Simulation summary

With rev-vdW-DF2, we obtain for SiH<sub>3</sub>CH<sub>3</sub>* → SiH<sub>2</sub>CH<sub>3</sub>* + H* on the Si-terminated NbSi<sub>2</sub>(10-12) surface with 3.9 N(CH<sub>3</sub>)<sub>2</sub>/nm² preadsorbed (1.53 nm² of surface per periodic cell) (remark: this method missed its lab check on clean surfaces' barriers; an adsorbed state may be short-lived; the layer rearranges into a higher form than its reference, and a lower one may exist) an activation barrier from the adsorbed reactant of 0.24 eV. Calculations on the gas-phase proton-transfer ligand exchange between MoO<sub>2</sub>Br<sub>2</sub> and CH<sub>3</sub>C(O)OH forming MoO<sub>2</sub>(CH<sub>3</sub>C(O)O)Br + HBr with ωB97M-V//ωB97X-D3(BJ) (remark: this method missed its lab check on transition metals' reaction enthalpies) yield a reaction enthalpy at 298 K of 8.5 kJ/mol, a Gibbs energy of reaction at 100 °C and 1 bar of 17.9 kJ/mol, a Gibbs energy of reaction at 200 °C and 1 bar of 20.7 kJ/mol, a Gibbs energy of reaction at 300 °C and 1 bar of 23.4 kJ/mol and a Gibbs energy of reaction at 400 °C and 1 bar of 26.1 kJ/mol.